| crystal | space group | system | method | remark | result | measured |
|---|---|---|---|---|---|---|
| FeGe₂ | I4/mcm, #140 | iron-site chromium (Cr_Fe), 1 of 8 replaced | MGGAC | - | density of states within about 0.4 eV of the Fermi level 0.368 states/eV per atom; spin polarisation near the Fermi level -5.41 %; largest spin moment on one atom 2.052 μB | - |
| VTa₄NbC₆ | P3m1, #156 | - | r²SCAN-L | - | density of states within about 0.4 eV of the Fermi level 0.369 states/eV per atom | - |
| MgHg₃Zn₂S₆ | Cm, #8 | zinc-site gallium (Ga_Zn) (site 1 of 2), 1 of 6 replaced | DFT-r2SCAN | - | lattice constant a 15.11 Å; lattice constant b 4.001 Å; lattice constant c 9.617 Å; mean distance from the doped site to its 4 nearest neighbours 2.319 Å; change in volume per atom 1.040 % | - |
| (101) Cu₄As surface | I4/m, #87 | d_slab = 9.3 Å | PBEsol+D3(BJ) | doubtful: it includes the strain energy of another functional's geometry | surface energy 2.42 J/m² | - |
| (112̄0) SrCuAs surface | P6̄m2, #187 | d_slab = 8.3 Å | vdW-DF2 | - | electron affinity 3.51 eV | - |
| Pt₃Cu₄Al | R3m, #160 | - | DFT-r2SCAN | - | formation energy -0.12 eV per atom | - |
| K2AuBr4 | P4/mmm | - | PET-OMAD-S (machine-learned potential) | - | volume 32.9 Å³ per atom | - |
| CsP2H3O6 | P-1 | neutral O vacancy (site 2 of 6), 24-atom cell, from the pure elements | DFT-HSE06 | - | formation energy 3.55 eV | - |
| In₂Ga₆Se₇S | P3m1, #156 | selenium-site chlorine (Cl_Se) (site 3 of 7), 1 of 21 replaced | PBEsol+D3(BJ) | doubtful | net spin moment of the cell 0.268 μB; largest spin moment on one atom 0.048 μB | - |
| (112̄0) Al₄AsSb₃ surface | P3m1, #156 | d_slab = 4.3 Å | MACE-MPA-0 (machine-learned potential) | - | surface energy 0.44 J/m² | - |
| wurtzite GaAs | P63mc | S substituting for As, 1 in 24 | DFT-r2SCAN | - | calculated widest gap near the Fermi level 0.855 eV; calculated gap between filled and empty levels 0.000 eV | undoped GaAs (phase not stated): band gap = 1.43 eV (E0 gap) |
| (010) Zn₃S₂Te surface | Imm2, #44 | d_slab = 11.9 Å | DFT-r2SCAN | - | ionization potential 5.30 eV | - |